Ti3S2Se3Te (space group P3m1) / rVV10 / density of states within about 0.2 eV of the Fermi level: 0.387 states/eV per atom
Li2WOF5 (space group Cm) / PET-OMat-S (machine-learned potential) / shear modulus (Hill average): 33.08 GPa / Young's modulus (Hill average): 83.18 GPa / Poisson's ratio (Hill average): 0.257 / longitudinal speed of sound in a polycrystal: 4.475 km/s / transverse speed of sound in a polycrystal: 2.558 km/s / elastic Debye temperature: 377.5 K
Hg2SSe (space group P63mc) / PBEsol / formation energy: -0.20 eV per atom
RhRuFeGe (space group F-43m) / LDA / theoretical band gap: 0.00 eV
ScLaS2 (space group R3m) / PBEsol / bulk modulus: 93 GPa
Cd3Se2Te (space group P3m1) / MS-B86bl / volume: 31.5 Å³ per atom
VGe (space group P213) / PBEsol (remark: without LO-TO splitting) / highest zone-center phonon: 338 cm⁻¹
CaAg3Ga2 (space group Cmmm), -1% biaxial strain in the (001) plane / PBEsol / volume: 18.7 Å³ per atom
infinite-layer CuSrO2, +0.8% biaxial strain in the (001) plane / LDA (VWN) / density of states within about 0.2 eV of the Fermi level: 0.185 states/eV per atom / mean Fermi velocity: 6.584 10⁵ m/s
InPd (space group P6/mmm) / HSEsol / lowest optical phonon at the zone centre (negative if imaginary): 66.38 cm⁻¹
VMo2CrO6 (space group R3), at 6 GPa / r²SCAN / volume: 9.6 Å³ per atom
GaLi3 (space group Fm-3m), -3.6% biaxial strain in the (110) plane, other dimensions held / PET-OMat-S (machine-learned potential) / energy relative to the unstrained cell: 9.602 meV/atom / mean in-plane stress, positive in tension: -2.890 GPa
Sn2Rh (space group I4/mcm), +2% biaxial strain in the (001) plane, other dimensions held / HSE06 (remark: without LO-TO splitting) / highest zone-center phonon: 225 cm⁻¹
ScZn3S4 (space group Cmmm) / PBEsol / phonon-limited resistivity at 300 K: 33.0 μΩ cm
Fe3YLa2Si6 (space group C2/m), +3.38% shear strain between [100] and [010] / LDA / density of states within about 0.4 eV of the Fermi level: 0.750 states/eV per atom
Au (space group Fm-3m), +1.5% uniaxial strain along [111], other dimensions held / PBEsol / phonon-limited resistivity at 300 K: 2.6 μΩ cm; vs experimental value: unstrained Au (fcc, Fm-3m): resistivity 2.4 μΩ cm (293 K)